Simulation summary

When WCr4Ga (space group F-43m) is calculated with DFT-r2SCAN, the modulus of rigidity (G) is 108 GPa, the modulus of elasticity in tension is 284 GPa, the ν is 0.31, the density is 10.1 g/cc, the K is 251 GPa and the universal anisotropy is 0.04.
When VCo2Cu (space group Fm-3m) is calculated with DFT-r2SCAN, the L* (CIELAB colour) is 84, the a* is -1, the b* is -6 and the metric chroma C*<sub>ab</sub> is 6.
When La6CuZn5 (space group Immm) is calculated with DFT-r2SCAN, the mean net atomic charge of La from Bader analysis is 1.13 e, the mean net atomic charge of Cu from Bader analysis is -1.27 e and the mean net atomic charge of Zn from Bader analysis is -1.10 e.
When ScZr<sub>8</sub> (space group I4/mmm) is calculated with DFT-r2SCAN, the computed band gap is 0.00 eV.
When V<sub>4</sub>Rh<sub>4</sub>Pt<sub>5</sub> (space group I4/m) is calculated with DFT-r2SCAN, the N_3d(E<sub>F</sub>) of V in states/(eV·V atom) is 1.06, the N_4d(E<sub>F</sub>) of Rh in states/(eV·Rh atom) is 0.67 and the N_5d(E<sub>F</sub>) of Pt in states/(eV·Pt atom) is 0.33.
When MgTiAu<sub>2</sub> (space group Pmmm) is calculated with DFT-r2SCAN, the local magnetic moment on Ti is 0.78 μB.
We ran DFT-r2SCAN on Ca<sub>2</sub>PdO<sub>4</sub> (space group Pbam) and found that its CBM effective mass is 1.50 mₑ.
We ran DFT-r2SCAN on Y<sub>2</sub>MnCo<sub>2</sub> (space group Immm) (remark: metallic, and in good metals electrons carry most of the heat) and found that its B/G ratio is 2.47, its longitudinal elastic wave velocity (v<sub>l</sub>) is 4.51 km s⁻¹, its v<sub>t</sub> is 2.31 km s⁻¹, its average speed of sound is 2.59 km s⁻¹, its Debye characteristic temperature is 290 K and its glass limit of κ<sub>lat</sub> is 0.72 W/m-K.
We ran DFT-r2SCAN on Sc4RhPd2Ag (space group R-3m) and found that its λ at the reflectance dip is 440 nm and its reflectance at the dip minimum is 23 %.
When MgMoIr<sub>2</sub> (space group P4/mmm) is calculated with DFT-r2SCAN (remark: metallic, and in good metals electrons carry most of the heat), the B/G ratio is 1.68, the longitudinal elastic wave velocity (v<sub>l</sub>) is 5.15 km s⁻¹, the v<sub>t</sub> is 2.97 km s⁻¹, the average speed of sound is 3.30 km s⁻¹, the Debye characteristic temperature is 399 K and the glass limit of κ<sub>lat</sub> is 1.0 W/m-K.
We ran DFT-r2SCAN on BaScIrO6 (space group P312) and found that its in-plane electron effective mass m*<sub>ab</sub> is 20 mₑ and its m<sub>e</sub>*[001] is 12 mₑ.
When C<sub>6</sub>H<sub>8</sub>CaO<sub>7</sub> (space group C2/m) is calculated with r²SCAN+rVV10, the mean net atomic charge of Ca from Bader analysis is 1.66 e, the mean net atomic charge of H from Bader analysis is 0.48 e, the mean net atomic charge of C from Bader analysis is 0.54 e and the mean net atomic charge of O from Bader analysis is -1.25 e.